4H-silicon carbide (P63mc), oxygen substituting for carbon complexed with arsenic substituting for silicon (O_C–As_Si), lowest-energy configuration for each charge state by HSE (remark: not checked against measurements) → change in defect formation energy at -1.5% volumetric strain under hydrostatic deformation, charge state +1, Fermi level at the VBM 85 meV, change in defect formation energy at +1.5% volumetric strain under hydrostatic deformation, charge state +1, Fermi level at the VBM -83 meV, E_form(ε_biax = -2%) − E_form(ε_biax = 0), (001) plane, q = +1, E_F = E_V 360 meV, E_form(ε_biax = +2%) − E_form(ε_biax = 0), (001) plane, q = +1, E_F = E_V -244 meV, formation enthalpy change of the defect in charge state +1 with uniaxial loading along [100] to -1% strain, preferred orientation, Fermi energy at the valence-band edge 27 meV, formation enthalpy change of the defect in charge state +1 with uniaxial loading along [100] to +1% strain, preferred orientation, Fermi energy at the valence-band edge -84 meV
bixbyite indium sesquioxide, hydrogen in an interstitial position complexed with nitrogen substituting for oxygen (H_i–N_O), lowest-energy configuration for each charge state by HSE (remark: the pair may not be bound; the supercell may bias an open shell's anisotropy; not checked against measurements) → change in defect formation energy at -1.5% volumetric strain under hydrostatic deformation, charge state +3, Fermi level at the VBM 218 meV, change in defect formation energy at +1.5% volumetric strain under hydrostatic deformation, charge state +3, Fermi level at the VBM -223 meV, strain-induced change in formation energy of the defect in charge state +3 with the Fermi level at the valence band maximum, most favourable orientation, (001) biaxial strain of -2% 223 meV, strain-induced change in formation energy of the defect in charge state +3 with the Fermi level at the valence band maximum, most favourable orientation, (001) biaxial strain of +2% -370 meV, formation enthalpy change of the defect in charge state +3 with uniaxial loading along [110] to -1% strain, preferred orientation, Fermi energy at the valence-band edge 17 meV, formation enthalpy change of the defect in charge state +3 with uniaxial loading along [110] to +1% strain, preferred orientation, Fermi energy at the valence-band edge -88 meV